DFT results

| formula | system | theory | remark | log10 of the zero-point-corrected forward rate per second (at 125 °C) | log10 of the zero-point-corrected forward rate per second (at 400 °C) |
|---|---|---|---|---|---|
| near-interface C dangling bond with three Si back-bonds at SiO<sub>2</sub> on both polar faces of 4H-SiC, in model 3 | 0.8 Å into the 4H-SiC from interface 2, the C face, (000-1), of 4H-SiC against SiO2, total charge +1, reaction: C-H + H in a bond of the channel → bare C + H2 | HISS + transition-state theory with a kT/h prefactor | one path at one site in one model; the bonds that change differ from those named; the same calculation in HSE06 missed its lab check | -16.7 | -4.4 |
| Ge•(Si₂Ge) dangling bond near the relaxed Si<sub>0.5</sub>Ge<sub>0.5</sub>(001)/SiO<sub>2</sub> boundary | 1.4 Å into the Si0.5Ge0.5 from interface 1, total charge 0, reaction: Ge-Cl + H2O → Ge-OH + HCl | RPBE + transition-state theory with a kT/h prefactor | one path at one site in one model; an end point may not be fully relaxed; more than one step, with one saddle converged; not checked against measurements | 3.5 | 7.6 |